Calculated properties

Calculations on orthorhombic ordered BaIn0.75Ga0.25 (Pmm2, no. 25) with DFT-r2SCAN yield a minimum indium–gallium bond distance d_min of 3.03 Å, a nearest-neighbour spacing d(In–In) of 3.07 Å, a minimum barium–gallium bond distance d_min of 3.58 Å and a minimum barium–indium bond distance d_min of 3.59 Å.

Calculations on cubic V-Fe-Ru compound VFeRu2 (Fm-3m, no. 225) with DFT-r2SCAN yield a minimum iron–ruthenium bond distance d_min of 2.58 Å and a minimum vanadium–ruthenium bond distance d_min of 2.58 Å.

With DFT-r2SCAN, we obtain for cubic CsPo2O6 (Fd-3m, no. 227) a minimum polonium–oxygen bond distance d_min of 2.08 Å and a minimum cesium–oxygen bond distance d_min of 3.33 Å.

Calculations on PdGe3Te4 (Imm2) with r²SCAN+rVV10 yield a minimum palladium–tellurium bond distance d_min of 2.76 Å and a minimum germanium–tellurium bond distance d_min of 2.77 Å.

Calculations on Ti2V4Zn3N3 (C2/c) with DFT-r2SCAN yield a minimum vanadium–nitrogen bond distance d_min of 1.94 Å, a minimum titanium–nitrogen bond distance d_min of 2.10 Å and a nearest-neighbour spacing d(Zn–Zn) of 2.57 Å.

Calculations on Y2Au3Si (Fmmm) with DFT-r2SCAN yield a minimum gold–silicon bond distance d_min of 2.45 Å and a minimum yttrium–gold bond distance d_min of 3.10 Å.

Calculations on SrGa2Al2 (I4/mmm) with DFT-r2SCAN yield a nearest-neighbour spacing d(Ga–Ga) of 2.55 Å, a minimum gallium–aluminum bond distance d_min of 2.63 Å and a minimum strontium–gallium bond distance d_min of 3.34 Å.

Calculations on MgPd2Ga2 (P4/mbm) with DFT-r2SCAN yield a minimum palladium–gallium bond distance d_min of 2.54 Å and a minimum magnesium–gallium bond distance d_min of 2.84 Å.

With r²SCAN+rVV10, we obtain for tetragonal Rb3Mg2I2Br5 (I4/mmm, no. 139) a minimum magnesium–bromine bond distance d_min of 2.66 Å, a minimum magnesium–iodine bond distance d_min of 2.89 Å and a minimum rubidium–bromine bond distance d_min of 3.59 Å.

With DFT-r2SCAN, we obtain for triclinic La-Co-Au compound La5Co2Au2 (P-1, no. 2) a nearest-neighbour spacing d(Co–Co) of 2.25 Å, a minimum lanthanum–cobalt bond distance d_min of 2.90 Å and a minimum lanthanum–gold bond distance d_min of 3.10 Å.

With DFT-r2SCAN, we obtain for monoclinic Ti-Cu-In compound Ti4Cu2In5 (P2/m, no. 10) a nearest-neighbour spacing d(Cu–Cu) of 2.49 Å, a minimum titanium–copper bond distance d_min of 2.60 Å, a minimum copper–indium bond distance d_min of 2.73 Å and a nearest-neighbour spacing d(In–In) of 2.94 Å.

Calculations on CsZn2InCl8 (R-3) with r²SCAN+rVV10 yield a minimum zinc–chlorine bond distance d_min of 2.19 Å, a minimum indium–chlorine bond distance d_min of 2.53 Å and a minimum cesium–chlorine bond distance d_min of 3.63 Å.

With r²SCAN+rVV10, we obtain for ThPuBr6 (R-3) a minimum thorium–bromine bond distance d_min of 2.85 Å and a minimum plutonium–bromine bond distance d_min of 2.99 Å.

Calculations on Ni2PtP (Cmcm) with DFT-r2SCAN yield a minimum nickel–phosphorus bond distance d_min of 2.24 Å and a minimum platinum–phosphorus bond distance d_min of 2.38 Å.

With r²SCAN+U, we obtain for TlPu2O6 (P312) a minimum plutonium–oxygen bond distance d_min of 2.15 Å and a minimum thallium–oxygen bond distance d_min of 2.34 Å.

With r²SCAN+rVV10, we obtain for Cd(NH3)2I2 (C2/m) a minimum nitrogen–hydrogen bond distance d_min of 1.02 Å, a minimum cadmium–nitrogen bond distance d_min of 2.27 Å and a minimum hydrogen–iodine bond distance d_min of 2.89 Å.

With DFT-r2SCAN, we obtain for tetragonal Fe-Cu-Al compound Fe2CuAl3 (P4/mmm, no. 123) a minimum iron–aluminum bond distance d_min of 2.46 Å and a minimum copper–aluminum bond distance d_min of 2.58 Å.

With r²SCAN+rVV10, we obtain for monoclinic thallium chromium protactinium selenide Tl2CrPaSe4 (P2/m, no. 10) a minimum chromium–selenium bond distance d_min of 2.68 Å, a minimum protactinium–selenium bond distance d_min of 2.82 Å and a minimum thallium–selenium bond distance d_min of 3.21 Å.

Calculations on orthorhombic magnesium palladium silicide MgPd2Si (Cmcm, no. 63) with DFT-r2SCAN yield a minimum palladium–silicon bond distance d_min of 2.44 Å and a minimum magnesium–palladium bond distance d_min of 2.82 Å.

With r²SCAN+rVV10, we obtain for Na2LiY3Se6 (C2/m) a minimum yttrium–selenium bond distance d_min of 2.85 Å, a minimum lithium–selenium bond distance d_min of 2.92 Å and a minimum sodium–selenium bond distance d_min of 2.95 Å.

With DFT-r2SCAN, we obtain for rhombohedral rubidium gallium neptunium oxide Rb2GaNp3O12 (R-3m, no. 166) a minimum neptunium–oxygen bond distance d_min of 1.91 Å, a minimum gallium–oxygen bond distance d_min of 1.96 Å and a minimum rubidium–oxygen bond distance d_min of 3.27 Å.

Calculations on Chevrel-phase MnMo6Se8 (R-3, no. 148) with DFT-r2SCAN yield a minimum manganese–selenium bond distance d_min of 2.49 Å and a minimum molybdenum–selenium bond distance d_min of 2.54 Å.

With r²SCAN+rVV10, we obtain for CaCl2·4H2O (P-1) a minimum oxygen–hydrogen bond distance d_min of 0.98 Å, a minimum hydrogen–chlorine bond distance d_min of 2.14 Å and a minimum calcium–oxygen bond distance d_min of 2.34 Å.

Calculations on PdAg3Au8 (P-1) with DFT-r2SCAN yield a nearest-neighbour spacing d(Au–Au) of 2.85 Å, a minimum palladium–silver bond distance d_min of 2.87 Å and a minimum silver–gold bond distance d_min of 2.88 Å.